DFT results

| compound | symmetry | theory | result |
|---|---|---|---|
| Pd6 Sb3 Y2 | P-62m | r²SCAN | ωp 2.90 eV; vF,rms 4.04 ×10⁵ m/s; ρ·λ 24.9 ×10⁻¹⁶ Ω m²; smallest intraband plasma frequency 2.89 eV; ħω_p (max) 2.92 eV; resistivity–mean free path product along the best axis 23.3 ×10⁻¹⁶ Ω m² |
| Al3 Ni1 Y1 | Pnma | r²SCAN | ωp 3.63 eV; vF,rms 4.90 ×10⁵ m/s; ρ·λ 19.4 ×10⁻¹⁶ Ω m²; smallest intraband plasma frequency 2.28 eV; ħω_p (max) 5.09 eV; resistivity–mean free path product along the best axis 9.89 ×10⁻¹⁶ Ω m² |
| Hg1 Nd1 | Pm-3m | r²SCAN | ωp 4.66 eV; vF,rms 4.44 ×10⁵ m/s; ρ·λ 12.6 ×10⁻¹⁶ Ω m²; spin polarisation of the current -19 % |
| La2CoRu | P21/m | r²SCAN | ωp 1.81 eV; vF,rms 2.11 ×10⁵ m/s; ρ·λ 36.3 ×10⁻¹⁶ Ω m²; smallest intraband plasma frequency 1.27 eV; ħω_p (max) 2.22 eV; resistivity–mean free path product along the best axis 25.1 ×10⁻¹⁶ Ω m² |
| Hf1 Sc1 Y1 | Cmcm | r²SCAN | ωp 2.78 eV; vF,rms 2.55 ×10⁵ m/s; ρ·λ 17.3 ×10⁻¹⁶ Ω m²; smallest intraband plasma frequency 1.87 eV; ħω_p (max) 3.26 eV; resistivity–mean free path product along the best axis 13.5 ×10⁻¹⁶ Ω m² |
| Pt3 Sn1 Y1 | I4mm | r²SCAN | ωp 4.10 eV; vF,rms 5.29 ×10⁵ m/s; ρ·λ 16.2 ×10⁻¹⁶ Ω m²; smallest intraband plasma frequency 3.90 eV; ħω_p (max) 4.47 eV; resistivity–mean free path product along the best axis 13.7 ×10⁻¹⁶ Ω m² |
| Au4 Bi1 Ca5 | P4/mmm | r²SCAN | ωp 5.70 eV; vF,rms 7.20 ×10⁵ m/s; ρ·λ 12.2 ×10⁻¹⁶ Ω m²; smallest intraband plasma frequency 3.59 eV; ħω_p (max) 6.50 eV; resistivity–mean free path product along the best axis 9.47 ×10⁻¹⁶ Ω m² |
| Ti3Co2In3 | P-62m | r²SCAN | ωp 2.69 eV; vF,rms 2.92 ×10⁵ m/s; ρ·λ 21.9 ×10⁻¹⁶ Ω m²; smallest intraband plasma frequency 1.97 eV; ħω_p (max) 3.73 eV; resistivity–mean free path product along the best axis 12.2 ×10⁻¹⁶ Ω m² |
| Nb2 Te6 Zr1 | C2/m | r2SCAN+rVV10 | ωp 1.34 eV; vF,rms 2.77 ×10⁵ m/s; ρ·λ 83.6 ×10⁻¹⁶ Ω m²; smallest intraband plasma frequency 0.80 eV; ħω_p (max) 1.62 eV; resistivity–mean free path product along the best axis 62.3 ×10⁻¹⁶ Ω m² |
| K2Ag | P6/mmm | r²SCAN | ωp 3.54 eV; vF,rms 6.78 ×10⁵ m/s; ρ·λ 27.0 ×10⁻¹⁶ Ω m²; smallest intraband plasma frequency 3.46 eV; ħω_p (max) 3.69 eV; resistivity–mean free path product along the best axis 22.8 ×10⁻¹⁶ Ω m² |
| Mg3 P2 Pd7 | Cmmm | r²SCAN | ωp 3.84 eV; vF,rms 5.12 ×10⁵ m/s; ρ·λ 18.9 ×10⁻¹⁶ Ω m²; smallest intraband plasma frequency 3.63 eV; ħω_p (max) 4.01 eV; resistivity–mean free path product along the best axis 17.1 ×10⁻¹⁶ Ω m² |
| C1 Ga1 Mo1 Ti1 | P-6m2 | r²SCAN | ωp 3.45 eV; vF,rms 3.54 ×10⁵ m/s; ρ·λ 16.3 ×10⁻¹⁶ Ω m²; smallest intraband plasma frequency 1.96 eV; ħω_p (max) 3.99 eV; resistivity–mean free path product along the best axis 12.9 ×10⁻¹⁶ Ω m² |
| Ga1 Mg2 Sn1 | P4/mmm | r²SCAN | ωp 8.63 eV; vF,rms 13.2 ×10⁵ m/s; ρ·λ 9.12 ×10⁻¹⁶ Ω m²; smallest intraband plasma frequency 8.40 eV; ħω_p (max) 8.73 eV; resistivity–mean free path product along the best axis 9.05 ×10⁻¹⁶ Ω m² |
| As1 P3 Sc6 | P2_1/m | r²SCAN | ωp 1.71 eV; vF,rms 1.95 ×10⁵ m/s; ρ·λ 34.7 ×10⁻¹⁶ Ω m²; smallest intraband plasma frequency 1.21 eV; ħω_p (max) 2.18 eV; resistivity–mean free path product along the best axis 22.8 ×10⁻¹⁶ Ω m² |
| Ga1 N4 Sr1 Zr2 | Cmcm | r²SCAN | ωp 2.81 eV; vF,rms 4.47 ×10⁵ m/s; ρ·λ 32.8 ×10⁻¹⁶ Ω m²; smallest intraband plasma frequency 1.17 eV; ħω_p (max) 4.50 eV; resistivity–mean free path product along the best axis 14.7 ×10⁻¹⁶ Ω m² |
| SrAu4Ge2 | C2/m | r²SCAN | ωp 4.06 eV; vF,rms 8.25 ×10⁵ m/s; ρ·λ 25.8 ×10⁻¹⁶ Ω m²; smallest intraband plasma frequency 2.96 eV; ħω_p (max) 4.75 eV; resistivity–mean free path product along the best axis 19.9 ×10⁻¹⁶ Ω m² |
| Ca1 Se8 Ta4 | R-3m | r²SCAN | ωp 3.28 eV; vF,rms 4.34 ×10⁵ m/s; ρ·λ 22.6 ×10⁻¹⁶ Ω m²; smallest intraband plasma frequency 1.08 eV; ħω_p (max) 3.94 eV; resistivity–mean free path product along the best axis 16.1 ×10⁻¹⁶ Ω m² |
| Ba3 In2 Pt7 | R-3m | r²SCAN | ωp 3.31 eV; vF,rms 4.42 ×10⁵ m/s; ρ·λ 21.0 ×10⁻¹⁶ Ω m²; smallest intraband plasma frequency 2.66 eV; ħω_p (max) 4.31 eV; resistivity–mean free path product along the best axis 13.4 ×10⁻¹⁶ Ω m² |
| B2 Ce3 Ir2 N3 | I4/mmm | r²SCAN | ωp 2.33 eV; vF,rms 2.38 ×10⁵ m/s; ρ·λ 30.3 ×10⁻¹⁶ Ω m²; smallest intraband plasma frequency 1.59 eV; ħω_p (max) 2.62 eV; resistivity–mean free path product along the best axis 24.8 ×10⁻¹⁶ Ω m² |
| As3 Ni1 Rh4 Sr2 | P-4m2 | r²SCAN | ωp 2.83 eV; vF,rms 3.27 ×10⁵ m/s; ρ·λ 22.0 ×10⁻¹⁶ Ω m²; smallest intraband plasma frequency 2.38 eV; ħω_p (max) 3.02 eV; resistivity–mean free path product along the best axis 19.3 ×10⁻¹⁶ Ω m² |
| CaRu4As12 | Im-3 | r²SCAN | ωp 1.60 eV; vF,rms 2.66 ×10⁵ m/s; ρ·λ 59.9 ×10⁻¹⁶ Ω m² |
| C2 Rh1 U2 | I4/mmm | r²SCAN | ωp 2.69 eV; vF,rms 2.46 ×10⁵ m/s; ρ·λ 20.0 ×10⁻¹⁶ Ω m²; smallest intraband plasma frequency 1.72 eV; ħω_p (max) 3.06 eV; resistivity–mean free path product along the best axis 17.0 ×10⁻¹⁶ Ω m² |
| Ca1 Ge2 Pd1 Rh1 | I-4m2 | r²SCAN | ωp 4.26 eV; vF,rms 4.92 ×10⁵ m/s; ρ·λ 14.1 ×10⁻¹⁶ Ω m²; smallest intraband plasma frequency 4.20 eV; ħω_p (max) 4.36 eV; resistivity–mean free path product along the best axis 13.4 ×10⁻¹⁶ Ω m² |
| Ir1 La2 Te1 | R-3m | r2SCAN+rVV10 | ωp 3.69 eV; vF,rms 5.14 ×10⁵ m/s; ρ·λ 19.1 ×10⁻¹⁶ Ω m²; smallest intraband plasma frequency 3.58 eV; ħω_p (max) 3.89 eV; resistivity–mean free path product along the best axis 16.2 ×10⁻¹⁶ Ω m² |